InN [P63mc], wurtzite structure, in tension along [0001], other stresses relaxed | PBEsol | σ_true (tension, ε = 1%): 1.77 GPa | σ_true (tension, ε = 2.5%): 4.55 GPa | σ_true (tension, ε = 5%): 9.32 GPa | σ_true (tension, ε = 7.5%): 14.0 GPa | σ_true (tension, ε = 10%): 18.3 GPa | σ_true (tension, ε = 12.5%): 22.0 GPa
ZnS [P6₃mc, no. 186], wurtzite structure, in tension along [0001], other stresses relaxed | RPBE | σ_true (tension, ε = 1%): 1.10 GPa | σ_true (tension, ε = 2.5%): 2.66 GPa | σ_true (tension, ε = 5%): 5.10 GPa | σ_true (tension, ε = 7.5%): 7.12 GPa | σ_true (tension, ε = 8.8%): 7.88 GPa | σ_true (tension, ε = 10%): 8.45 GPa
WC [P-6m2], WC-type structure, under a constant hydrostatic pressure of 8 GPa, in tension along [2-1-10], other stresses relaxed, stress and strain counted from the hydrostatic state | r2SCAN | σ_true (tension, ε = 1%): 6.47 GPa | σ_true (tension, ε = 2.5%): 15.5 GPa | σ_true (tension, ε = 5%): 28.6 GPa | σ_true (tension, ε = 7.5%): 40.1 GPa | σ_true (tension, ε = 10%): 49.7 GPa | σ_true (tension, ε = 12.5%): 57.0 GPa
Ru [P63/mmc], ordered alloy with Nb on 1 of 16 Ru sites, neutral Ru15Nb cell of symmetry P-6m2, in tension along [0001], other stresses relaxed | RPBE | σ_true (tension, ε = 12.5%): 34.4 GPa | σ_true (tension, ε = 15%): 33.1 GPa